crystal & space group & case & theory & remark & result \\
\hline
Re3Co3Pt2 & #187 & applied [11-20]–[0001] shear of +1.5% & MACE-MPA-0 (machine-learned potential) & - & energy relative to the unstrained structure 0.918 meV atom⁻¹; stress in shear 1.451 GPa \\
Mg6CdZnO8 & #10 & +1.5% (010) biaxial strain, out-of-plane dimension fixed & PET-MAD-S 1.6 (machine-learned potential) & - & energy relative to the unstrained structure 5.390 meV atom⁻¹; direction-averaged in-plane stress σ_ip (positive for tension) 5.585 GPa \\
BaMnSb2 & #139 & +1.2% equibiaxial strain in (100) & CHGNet 0.3.0 (machine-learned potential) & - & energy relative to the unstrained structure 1.020 meV atom⁻¹; direction-averaged in-plane stress σ_ip (positive for tension) 0.419 GPa \\
rhombohedral double perovskite Ba2BiTaO6 & - & +2.4% (10-10) biaxial strain, out-of-plane dimension fixed & PET-OMAD-S+D3(BJ) (machine-learned potential) & doubtful: the cells may differ in a second way, such as a distortion that only some of them made, so their differences needn't come from the stated change & energy relative to the unstrained structure 14.21 meV atom⁻¹; direction-averaged in-plane stress σ_ip (positive for tension) 6.141 GPa \\
Co3NiGe2 & #6 & applied [100]–[010] shear of +4.5% & MACE-MPA-0 (machine-learned potential) & - & energy relative to the unstrained structure 5.974 meV atom⁻¹; stress in shear 3.624 GPa \\
Bi2Se3 & - & sheet, +1.6% biaxial strain in its plane & GGA-PBEsol & - & energy relative to the unstrained structure 2.003 meV atom⁻¹; mean normal membrane stress (tension positive) 0.503 N/m \\
wurtzite Si0.5Ge0.5 & #186 & +2.4% equibiaxial strain in (11-20) & DFT-LDA & - & energy relative to the unstrained structure 14.11 meV atom⁻¹; direction-averaged in-plane stress σ_ip (positive for tension) 4.433 GPa \\
cubic perovskite caesium calcium fluoride & - & applied [110]–[001] shear of +2.25% & GGA-PBE & - & energy relative to the unstrained structure 0.721 meV atom⁻¹; stress in shear 0.532 GPa \\
antimony(III) sulfide & #166 & -1.5% equibiaxial strain in (0001) & LDA (VWN) & doubtful: it includes the strain energy of another functional's geometry & energy relative to the unstrained structure -0.521 meV atom⁻¹ \\
ordered Sn0.5Si0.5C & #186 & uniaxial strain ε = -1.5% along [0001] & GGA-PBEsol & doubtful: it includes the strain energy of another functional's geometry & energy relative to the unstrained structure 1.125 meV atom⁻¹ \\
corundum-type gallia & - & uniaxial strain ε = -0.75% along [1-100] & MACE-MPA-0 (machine-learned potential) & - & energy relative to the unstrained structure 0.444 meV atom⁻¹; uniaxial stress (tension positive) -1.913 GPa \\
ordered PbS0.5Se0.5 & #123 & +1.2% equibiaxial strain in (001) & GGA-PBE & - & energy relative to the unstrained structure 3.075 meV atom⁻¹; direction-averaged in-plane stress σ_ip (positive for tension) 1.429 GPa \\
ordered TiSi0.75Ge0.25 & #69 & uniaxial strain ε = -2.4% along [001] & MACE-MPA-0 (machine-learned potential) & - & energy relative to the unstrained structure 1.363 meV atom⁻¹; uniaxial stress (tension positive) -1.109 GPa \\
hieratite (potassium silicofluoride) & - & uniaxial strain ε = -1.6% along [001] & PET-OMat-S (machine-learned potential) & - & energy relative to the unstrained structure 0.266 meV atom⁻¹; uniaxial stress (tension positive) -0.338 GPa \\
ordered Hf0.25Ti0.75O2 & #3 & +0.75% equibiaxial strain in (001) & GFN1-xTB (tight binding) & - & energy relative to the unstrained structure 0.666 meV atom⁻¹; direction-averaged in-plane stress σ_ip (positive for tension) 1.443 GPa \\
NiSi & Pmmn & +1.2% biaxial strain in the (010) plane & SevenNet-0 (machine-learned potential) & doubtful: it relaxed to a cell whose proportions differ from the given one's by over 8% & energy relative to the unstrained structure 1.369 meV atom⁻¹; direction-averaged in-plane stress σ_ip (positive for tension) 1.272 GPa \\